[r2SCAN+U] A-site-ordered perovskite Cu3Mn4ThO12: highest O NQR frequency = 1.19 MHz
[r2SCAN meta-GGA] NaCu3V4O12 [Im-3]: highest O NQR frequency = 0.654 MHz